DFT results

Stillinger-Weber (force field) predicts that Cd4Zn3Se7 (R3m) (remark: without LO-TO splitting) has a highest optical phonon frequency at Γ of 319 cm⁻¹.

DFT-PBEsol gives ordered AuAlS0.5Se1.5 (No. 5) (remark: without LO-TO splitting) a highest optical phonon frequency at Γ of 379 cm⁻¹.

PET-MAD-S 1.6 (machine-learned potential) gives Pt2Ta (No. 63) (remark: without LO-TO splitting) a highest optical phonon frequency at Γ of 178 cm⁻¹.

HISS gives AuPtCa2 (No. 123) (remark: without LO-TO splitting) a highest optical phonon frequency at Γ of 245 cm⁻¹.

WC predicts that half-Heusler IrTiSb (remark: without LO-TO splitting) has a highest optical phonon frequency at Γ of 226 cm⁻¹.

DFT-PBEsol gives SnAg2Au3 (No. 155) (remark: without LO-TO splitting) a highest optical phonon frequency at Γ of 152 cm⁻¹.

DFT-PBEsol predicts that BSi2P (No. 122) (at 4 GPa) (remark: without LO-TO splitting) has a highest optical phonon frequency at Γ of 793 cm⁻¹.

DFT-PBEsol predicts that ordered Ga0.25Al0.75P0.25As0.75 (No. 8) (remark: without LO-TO splitting) has a highest optical phonon frequency at Γ of 413 cm⁻¹.

DFT-PBEsol predicts that AgCd2GaS4 (I-42m) (remark: without LO-TO splitting) has a highest optical phonon frequency at Γ of 334 cm⁻¹.

DFT-HSE06 gives Cu3K3P2 (No. 166) (at 4 GPa) (remark: without LO-TO splitting) a highest optical phonon frequency at Γ of 394 cm⁻¹.

BLYP gives A15 V3Au (Pm-3n) (remark: without LO-TO splitting) a highest optical phonon frequency at Γ of 217 cm⁻¹.

MACE-MPA-0 (machine-learned potential) predicts that AlPt6Ge (No. 121) (remark: without LO-TO splitting) has a highest optical phonon frequency at Γ of 308 cm⁻¹.